DFT results

| formula | symmetry | system | method | remark | result |
|---|---|---|---|---|---|
| YAgPd6O8 | Pm-3 | neutral oxygen interstitial, 32-atom cell, from the pure elements | optB88-vdW | doubtful: it includes the strain energy of another functional's geometry | E_f 2.27 eV |
| Sc4Zn3Si | R-3m | - | PET-OMat-S (machine-learned potential) | - | volume 18.4 A^3/atom |
| ordered Ge0.5SiSn0.5C | Pmm2 | substitutional nitrogen impurity at the carbon site (next to 4 Si), 1 in 8 | SCAN | - | electronic density of states near the Fermi level (within about 0.4 eV) 0.179 states/eV per atom |
| VNi2Al | P4/mmm | (110) surface plane, 3.7 Å film | DFT (PBEsol) | - | mean NN distance 2.406 Å; slab thickness between the outermost nuclei 2.346 Å; shortest interatomic contact 2.399 Å |
| Ba2Mg2ScBi4 | C2/m | (001) surface plane, 21.6 Å film | r²SCAN+SOC | - | workfunction 2.45 eV |
| Ti11Sb5 | C2 | neutral B interstitial, 32-atom cell, Sb-rich | hybrid DFT (HSE06) | doubtful: it includes the strain energy of another functional's geometry | E_f 1.24 eV |
| MgSc2Pd4Sn | R-3m | neutral scandium-on-palladium antisite (next to 3 Mg, 6 Pd, 4 Sc and 1 Sn), 32-atom cell | DFT (PBEsol) | - | electronic density of states near the Fermi level (within about 0.4 eV) 0.538 states/eV per atom |
| MgLaPt4Al2 | R-3m | substitutional silicon impurity at the aluminum site, 1 in 8 | TM | doubtful: it includes the strain energy of another functional's geometry | energy of substitution 0.33 eV |
| Pt2Al3 | P-3m1 | - | HISS+SOC | - | electronic density of states near the Fermi level (within about 0.4 eV) 0.150 states/eV per atom |
| Ca4Zr3TaN8 | R-3m | substitutional tungsten impurity at the zirconium site, 1 in 6 | DFT (PBEsol) | - | energy of substitution 3.34 eV |
| Ta | Pm-3n | - | rSCAN | - | electronic density of states near the Fermi level (within about 0.4 eV) 0.953 states/eV per atom |
| alpha2-Ti3Al | - | neutral aluminum vacancy defect, 24-atom cell | DFT (r2SCAN) | - | average nearest-neighbor outward relaxation at the defect site 0.022 Å; largest displacement of a host atom 0.029 Å |
| H-type La2Si2O7 | - | neutral lanthanum vacancy defect (site 1 of 4), 44-atom cell | r²SCAN+D3(BJ)-ATM | - | total magnetic moment per cell 3 μB; highest spin moment of any atom 0.586 μB |
| KRhTe2 | P-3m1 | - | optB88-vdW | - | calculated largest gap near EF 0.485 eV; calculated HOMO-LUMO energy gap ΔEHL 0.485 eV |
| ordered Hf0.5Zr0.5O2 | P4/nbm | - | hybrid DFT (HSE06) | doubtful: the cell and its end members may not have kept one structure | ΔH_mix relative to ZrO2 (P4/nbm) and HfO2 (P4/nbm) 0.410 meV atom⁻¹ |
| PdGeS3 | C2/m | - | DFT (r2SCAN) | - | calculated largest gap near EF 1.345 eV; calculated HOMO-LUMO energy gap ΔEHL 1.345 eV |
| Ca6S5 | C2/m | (010) surface plane, 6.0 Å film | HISS | - | calculated Eg (direct) 1.759 eV |
| LaY2BiTe2 | C2/m | - | HISS | - | volume 31.4 A^3/atom |
| CaPtSiGe2 | I4mm | - | DFT (PBEsol) | - | bulk modulus B 99 GPa |
| EuGa4 | I4/mmm | (100) surface plane, 4.3 Å film | DFT (PBEsol) | - | workfunction 4.21 eV |
| In2Ga4As3Sb3 | P31m | substitutional cadmium impurity at the indium site, 1 in 6 | DFT (PBEsol) | - | energy of substitution 0.42 eV |
| InCdTiCl6 | P312 | (11-20) surface, 6.6 Å film | HSEsol | - | electron affinity (EA) 3.52 eV |
| AgAl3 | P4/nmm | (101) surface plane, 11.3 Å film | DFT (PBEsol) | - | workfunction 4.25 eV |
| Zn2GaPN4 | I-4 | (100) surface plane, 6.7 Å film | DFT (PBEsol) | - | mean NN distance 1.760 Å; slab thickness between the outermost nuclei 6.448 Å; shortest interatomic contact 1.584 Å |